First-principles data

Compound  Symmetry  Theory  Result
Sc4Ir2Pd  No. 166  r2SCAN  modulus of rigidity (G) 50.2 GPa; Young's modulus 133 GPa; Poisson coefficient 0.33; mass per unit volume 8.44 g/cm^3; bulk modulus 128 GPa; universal anisotropy 0.46
CdPaF6  No. 225  r2SCAN  spontaneous magnetization 0.067 T
Zn2InAs2  No. 164  r2SCAN  compression modulus 60 GPa
ZrRhZn4  No. 216  r2SCAN  Zr 4d projected DOS at the Fermi level (states/eV per Zr atom) 3.17; Rh 4d projected DOS at the Fermi level (states/eV per Rh atom) 1.26; Zn 3d projected DOS at the Fermi level (states/eV per Zn atom) 0.031
Ba2AgPuO6  No. 12  r²SCAN+U  formation energy per atom -2.49 eV/atom
K2BeSnCl6  No. 146  r²SCAN+rVV10  electron effective mass 1.50 m_e
Sc2MgRh4Ga  R-3m  r2SCAN  volume-normalised absorption cross-section of a small spherical particle in water over 400–700 nm 20 μm²/μm³; volume-normalised absorption cross-section of a small spherical particle in water over 700–1350 nm 5.3 μm²/μm³
ordered Ba0.5Sr0.5B6  No. 225  r2SCAN  NN B–B separation 1.73 Å; Ba–B nearest-neighbor distance 3.11 Å; Sr–B nearest-neighbor distance 3.11 Å